formula  space group  case  functional  remark  result
ordered K0.5Na0.5RuO3  C2/c, #15  Cs dopant on a K site (Cs_K), sublattice concentration 1/4  PBEsol+DMFT  not the ground state  max. long-lived d moment (PM state) 0.721 Bohr magnetons; largest unscreened (instantaneous) d-shell local moment 1.573 Bohr magnetons
Mn3V3Si2  Pn-3m  -  PBEsol+DMFT  -  max. long-lived d moment (PM state) 1.238 Bohr magnetons; largest unscreened (instantaneous) d-shell local moment 2.217 Bohr magnetons; ratio of the quasiparticle effective mass to the band mass 2.208
LuMn6Sn6  P6/mmm, #191  -  PBEsol+DMFT  -  max. long-lived d moment (PM state) 3.102 Bohr magnetons; largest unscreened (instantaneous) d-shell local moment 3.364 Bohr magnetons
ScRhZn4  F-43m, #216  -  PBEsol+DMFT  -  max. long-lived d moment (PM state) 0.000 Bohr magnetons; largest unscreened (instantaneous) d-shell local moment 1.110 Bohr magnetons
WRuNiSi3  R3m, #160  -  PBEsol+DMFT  -  max. long-lived d moment (PM state) 0.039 Bohr magnetons; largest unscreened (instantaneous) d-shell local moment 1.390 Bohr magnetons
MgMnBi2S4Br2  C2/m, #12  -  PBEsol+DMFT  not the ground state  max. long-lived d moment (PM state) 4.806 Bohr magnetons; largest unscreened (instantaneous) d-shell local moment 4.826 Bohr magnetons
MgCuO2  Cmme, #67  Li dopant on a Cu site (Li_Cu), sublattice concentration 1/8  PBEsol+DMFT  -  max. long-lived d moment (PM state) 0.763 Bohr magnetons; largest unscreened (instantaneous) d-shell local moment 0.954 Bohr magnetons
(110) CoPtSi surface  F-43m, #216  film thickness 5.8 Å  PBEsol+DMFT  -  max. long-lived d moment (PM state) 1.054 Bohr magnetons; largest unscreened (instantaneous) d-shell local moment 1.558 Bohr magnetons; ratio of the quasiparticle effective mass to the band mass 4.428
Ba2LaRuO6  R-3  Zn substituting for Ru, 1 in 4  PBEsol+DMFT  not the ground state  max. long-lived d moment (PM state) 2.288 Bohr magnetons; largest unscreened (instantaneous) d-shell local moment 2.623 Bohr magnetons
(001) Pd2In surface  Pnma, #62  film thickness 4.1 Å  PBEsol+DMFT  -  max. long-lived d moment (PM state) 0.000 Bohr magnetons; largest unscreened (instantaneous) d-shell local moment 0.638 Bohr magnetons; ratio of the quasiparticle effective mass to the band mass 1.026
HfSc2MnRu2  I4/mmm, #139  -  PBEsol+DMFT  -  max. long-lived d moment (PM state) 2.468 Bohr magnetons; largest unscreened (instantaneous) d-shell local moment 2.902 Bohr magnetons
Sr2Mn2OSe2F2  I4/mmm, #139  As dopant on a Se site (As_Se), sublattice concentration 1/8  PBEsol+DMFT  -  max. long-lived d moment (PM state) 4.763 Bohr magnetons; largest unscreened (instantaneous) d-shell local moment 4.788 Bohr magnetons
MnGa2S2Se2  P1, #1  -  PBEsol+DMFT  -  max. long-lived d moment (PM state) 4.780 Bohr magnetons; largest unscreened (instantaneous) d-shell local moment 4.804 Bohr magnetons
(100) SrNiSiN surface  P4/nmm, #129  film thickness 5.6 Å  PBEsol+DMFT  -  max. long-lived d moment (PM state) 0.020 Bohr magnetons; largest unscreened (instantaneous) d-shell local moment 0.673 Bohr magnetons; ratio of the quasiparticle effective mass to the band mass 1.008
CrCoGe  Cmcm, #63  -  PBEsol+DMFT  -  max. long-lived d moment (PM state) 2.932 Bohr magnetons; largest unscreened (instantaneous) d-shell local moment 3.311 Bohr magnetons
CrRh7  Fm-3m, #225  neutral Cr vacancy defect (Vac_Cr), cell size N_atoms = 32  PBEsol+DMFT  -  max. long-lived d moment (PM state) 1.959 Bohr magnetons; largest unscreened (instantaneous) d-shell local moment 2.808 Bohr magnetons
delafossite copper aluminum oxide  R-3m, #166  Pd dopant on an Al site (Pd_Al), sublattice concentration 1/13  PBEsol+DMFT  -  max. long-lived d moment (PM state) 1.273 Bohr magnetons; largest unscreened (instantaneous) d-shell local moment 1.459 Bohr magnetons
VTe4  P4/mcc, #124  -  PBEsol+DMFT  -  max. long-lived d moment (PM state) 0.513 Bohr magnetons; largest unscreened (instantaneous) d-shell local moment 1.967 Bohr magnetons; ratio of the quasiparticle effective mass to the band mass 1.482
Mn2ZnC  P63/mmc  -  PBEsol+DMFT  -  max. long-lived d moment (PM state) 1.406 Bohr magnetons; largest unscreened (instantaneous) d-shell local moment 2.335 Bohr magnetons
BaMnNiP2  I-4m2, #119  -  PBEsol+DMFT  -  max. long-lived d moment (PM state) 0.602 Bohr magnetons; largest unscreened (instantaneous) d-shell local moment 2.084 Bohr magnetons; ratio of the quasiparticle effective mass to the band mass 1.436
BaVS2O8  R-3, #148  -  PBEsol+DMFT  -  max. long-lived d moment (PM state) 2.963 Bohr magnetons; largest unscreened (instantaneous) d-shell local moment 3.014 Bohr magnetons
Ca4FeO5  I4/m  -  PBEsol+DMFT  -  max. long-lived d moment (PM state) 3.879 Bohr magnetons; largest unscreened (instantaneous) d-shell local moment 3.896 Bohr magnetons
WFePt2  I4/mmm, #139  -  PBEsol+DMFT  -  max. long-lived d moment (PM state) 1.767 Bohr magnetons; largest unscreened (instantaneous) d-shell local moment 2.311 Bohr magnetons
SrLaFeSnO6  Pc, #7  -  PBEsol+DMFT  not the ground state  max. long-lived d moment (PM state) 4.699 Bohr magnetons; largest unscreened (instantaneous) d-shell local moment 4.727 Bohr magnetons
RhCoNiAl  I-4m2, #119  Ga dopant on a Ni site (Ga_Ni), sublattice concentration 1/8  PBEsol+DMFT  doubtful: the cell's symmetry or starting geometry may have kept it from a lower structure  max. long-lived d moment (PM state) 0.873 Bohr magnetons; largest unscreened (instantaneous) d-shell local moment 1.572 Bohr magnetons
(110) Ti4CoZn3 surface  P4/mmm, #123  film thickness 4.3 Å  PBEsol+DMFT  -  max. long-lived d moment (PM state) 0.964 Bohr magnetons; largest unscreened (instantaneous) d-shell local moment 1.934 Bohr magnetons; ratio of the quasiparticle effective mass to the band mass 1.724
Mg2Pt9Ni  P4/mmm  -  PBEsol+DMFT  -  max. long-lived d moment (PM state) 0.353 Bohr magnetons; largest unscreened (instantaneous) d-shell local moment 1.046 Bohr magnetons
Mo3Co  Pm-3n, #223  -  PBEsol+DMFT  -  max. long-lived d moment (PM state) 0.538 Bohr magnetons; largest unscreened (instantaneous) d-shell local moment 1.768 Bohr magnetons; ratio of the quasiparticle effective mass to the band mass 1.441
LaMn2BSi2  P4/mmm, #123  N dopant on a B site (N_B), sublattice concentration 1/4  PBEsol+DMFT  doubtful: the result may owe much to the strain of another method's geometry  max. long-lived d moment (PM state) 2.374 Bohr magnetons; largest unscreened (instantaneous) d-shell local moment 2.860 Bohr magnetons
(010) RuPtO4 surface  P2_1/c, #14  film thickness 6.7 Å  PBEsol+DMFT  -  max. long-lived d moment (PM state) 1.031 Bohr magnetons; largest unscreened (instantaneous) d-shell local moment 1.881 Bohr magnetons; ratio of the quasiparticle effective mass to the band mass 1.754
MnPd12Sb3  P4/mmm, #123  neutral Pd vacancy defect (Vac_Pd) (site 2 of 5), cell size N_atoms = 32  PBEsol+DMFT  -  max. long-lived d moment (PM state) 4.083 Bohr magnetons; largest unscreened (instantaneous) d-shell local moment 4.154 Bohr magnetons
Ta2NiAl3  R-3m, #166  Ag dopant on a Ni site (Ag_Ni), sublattice concentration 1/4  PBEsol+DMFT  -  max. long-lived d moment (PM state) 0.050 Bohr magnetons; largest unscreened (instantaneous) d-shell local moment 0.985 Bohr magnetons